We ran hybrid DFT (HSE06) on an interface-adjacent O vacancy for o-HfO<sub>2</sub>(100) on a-SiO<sub>2</sub> (5.0 Å into the amorphous SiO2 from interface 1, total charge 0, reaction: Si-Si + a free H atom → Si• + H-Si, or a bridge of H) (remark: one path at one site in one model; an end point may not be fully relaxed; may include a change elsewhere in the stack; not checked against measurements) and found that its energy of the initial state relative to the neutral site alone and a free H atom is 0.04 eV.